DFT-HSE06 predicts that Cu substituting for Zn (site 3 of 4) in Hg3Zn5Te8 (Cm) (1 in 10) has a computed largest gap near E_F of 0.947 eV and a computed energy separation between the highest filled and lowest empty states of 0.000 eV. TASK predicts that the (11-20) surface of Ga3AlPAs3 (P3m1) (9.9 Å film) has a VBM depth below vacuum of 5.56 eV.